Ti₃Ga₇Si₈ [Cmmm] by the learned potential PET-MAD, at its own relaxed structure and not DFT's → volume after relaxation with a machine learning potential 17.69 A^3/atom, ML-potential energy of formation for structures optimised with the same potential -0.143 eV per atom, ΔE_MLIP vs. competing phases (all phases MLIP-relaxed) 132 meV/atom
SrCuC [P4₂/mmc] by the learned potential PET-MAD, at its own relaxed structure and not DFT's → volume after relaxation with a machine learning potential 18.78 A^3/atom, ML-potential energy of formation for structures optimised with the same potential 0.270 eV per atom, ΔE_MLIP vs. competing phases (all phases MLIP-relaxed) 405 meV/atom
Ag₂Al [I4/mmm] by the learned potential PET-MAD, at its own relaxed structure and not DFT's → volume after relaxation with a machine learning potential 16.34 A^3/atom, ML-potential energy of formation for structures optimised with the same potential -0.037 eV per atom, ΔE_MLIP vs. competing phases (all phases MLIP-relaxed) 6 meV/atom
Y₂Al [P6₃/mmc] by the learned potential PET-MAD, at its own relaxed structure and not DFT's → volume after relaxation with a machine learning potential 26.02 A^3/atom, ML-potential energy of formation for structures optimised with the same potential -0.345 eV per atom, ΔE_MLIP vs. competing phases (all phases MLIP-relaxed) 10 meV/atom
MnZnGe [P4/nmm] by the learned potential PET-OMATPES, at its own relaxed structure and not DFT's → volume after relaxation with a machine learning potential 14.85 A^3/atom, ML-potential energy of formation for structures optimised with the same potential -0.112 eV per atom, ΔE_MLIP vs. competing phases (all phases MLIP-relaxed) 57 meV/atom
Hf3V8Ni4 [Fm-3m] by the learned potential PET-OMATPES, at its own relaxed structure and not DFT's → volume after relaxation with a machine learning potential 14.37 A^3/atom, ML-potential energy of formation for structures optimised with the same potential -0.068 eV per atom, ΔE_MLIP vs. competing phases (all phases MLIP-relaxed) 183 meV/atom
Hf2C [P4/nmm] by the learned potential PET-MAD, at its own relaxed structure and not DFT's → volume after relaxation with a machine learning potential 15.98 A^3/atom, ML-potential energy of formation for structures optimised with the same potential -0.704 eV per atom, ΔE_MLIP vs. competing phases (all phases MLIP-relaxed) 56 meV/atom
LaBeBCO₆ [P2₁] by the learned potential PET-MAD, at its own relaxed structure and not DFT's → volume after relaxation with a machine learning potential 10.42 A^3/atom, ML-potential energy of formation for structures optimised with the same potential -2.654 eV per atom, ΔE_MLIP vs. competing phases (all phases MLIP-relaxed) 86 meV/atom